Simulation summary

We ran PBEsol ΔSCF on r2SCAN+rVV10 geometries on a surface O atom (bonded to H and 2 Al, and to Al of the adsorbate; donating 2 H bonds to O; 0.1 Å above the adsorbate-free surface's top heavy atom) beside intact adsorbed AlH3(NEtMe2) on hydroxylated (0001) surface of α-Al2O3 with a bridging OH density of 15.3 nm⁻² (coverage 0.73 × 10¹⁴ cm⁻²) (remark: its lab check passed, but had no case like this) and found that its O 1s binding energy (referenced to the vacuum level of the adsorbate-free surface, calibrated to one measured line) is 536.13 eV and its O 1s core-level shift with respect to the substrate line is 1.79 eV.
We ran HSE06 ΔSCF on r2SCAN+rVV10 geometries on an O atom (in C4H12NO3Si; bonded to H and O; accepting an H bond from O, donating an H bond to O) of the adsorbed product of the step O-SiH2(NHtBu)* + O3 → O-SiH(NHtBu)(OOOH)* (earlier: SiH2(NHtBu)2 binds at O-H and loses NHtBu as tBuNH2) on low-cristobalite SiO2 (101) facet terminated by single silanols at 4.9/nm² (coverage 0.61 × 10¹⁴ cm⁻²) (remark: its lab check passed, but had no case like this; the product may have lower forms; less sure, as electrons probably drifted into a level that the hole pulls down) and found that its O 1s binding energy (referenced to the vacuum level of the adsorbate-free surface, calibrated to one measured line) is 539.58 eV and its O 1s core-level shift with respect to the substrate line is 1.63 eV.
We ran r2SCAN ΔSCF on r2SCAN+rVV10 geometries on a surface O atom (bonded to 2 Hf, and to Sn of the adsorbate; accepting an H bond from O; 0.6 Å below the adsorbate-free surface's top heavy atom) beside intact adsorbed SnCl4 on hydroxylated monoclinic HfO2(-111), with 2.3 terminal OH and 2.3 bridging OH per nm² (coverage 0.76 per nm²) (remark: its lab check passed, but had no case like this; a bond of the surface opens) and found that its O 1s binding energy (referenced to the vacuum level of the adsorbate-free surface, calibrated to one measured line) is 535.90 eV, its O 1s core-level shift with respect to the substrate line is 0.70 eV, its O 1s core-level shift excluding final-state screening, relative to the same line of the substrate is 0.69 eV and its relaxation contribution to the O 1s chemical shift with respect to the substrate peak is 0.01 eV.
When a surface O atom (bonded to H and Zn, and to In of the adsorbate; 0.6 Å above the adsorbate-free surface's top heavy atom) beside the adsorbed product of the step O-In(NMe2)2* + H2O → O-In(NMe2)(OH)* + HNMe2 (earlier: In(NMe2)3 monomer binds at O-H and loses NMe2 as HNMe2) on hydroxylated wz-ZnO(0001) (5.6 μ-OH nm⁻²) (coverage 0.92 × 10¹⁴ cm⁻²) is calculated with PBEsol ΔSCF on r2SCAN+rVV10 geometries (remark: its lab check passed, but had no case like this; the slab has an unscreened polarization field; the slab's own field lowers the top's lines by roughly 0.2 eV against the substrate's; the product may have lower forms), the O 1s binding energy (referenced to the vacuum level of the adsorbate-free surface, calibrated to one measured line) is 534.91 eV and the O 1s core-level shift with respect to the substrate line is 1.39 eV.
When a surface O atom (bonded to H and 2 Ti; 1.1 Å below the adsorbate-free surface's top heavy atom) beside intact adsorbed ClF3 on hydroxylated anatase TiO2(001) surface (4.7 terminal OH/nm²) (coverage 0.78 × 10¹⁴ cm⁻²) is calculated with r2SCAN ΔSCF on r2SCAN+rVV10 geometries (remark: its lab check passed, but had no case like this; the real surface's full reconstruction is left out; partly dissociated, with a bond stretched by over 18%), the O 1s binding energy (referenced to the vacuum level of the adsorbate-free surface, calibrated to one measured line) is 537.28 eV, the O 1s core-level shift with respect to the substrate line is 1.63 eV, the O 1s core-level shift excluding final-state screening, relative to the same line of the substrate is 0.49 eV and the relaxation contribution to the O 1s chemical shift with respect to the substrate peak is 1.14 eV.
We ran PBEsol ΔSCF on r2SCAN+rVV10 geometries on a surface O atom (bonded to 2 Zr, and to Zr of the adsorbate; 0.6 Å below the adsorbate-free surface's top heavy atom; one of 2 alike) beside the adsorbed product of the step O-H* + Zr(NEtMe)4 → O-Zr(NEtMe)3* + HNEtMe on hydroxylated (001) face of monoclinic-phase ZrO2 bearing 7.5 bridging OH groups per square nanometer (coverage 0.93 × 10¹⁴ cm⁻²) (remark: its lab check passed, but had no case like this; the product may have lower forms) and found that its O 1s binding energy (referenced to the vacuum level of the adsorbate-free surface, calibrated to one measured line) is 534.77 eV and its O 1s core-level shift with respect to the substrate line is -0.36 eV.